formula; symmetry; theory; remark; mixing energy relative to Ga2AlP2As and In2AlP2As in the Cm structure [meV atom⁻¹]
InGa3Al2P4As2; Cm; HSE06; doubtful: it includes the strain energy of another functional's geometry; 10.28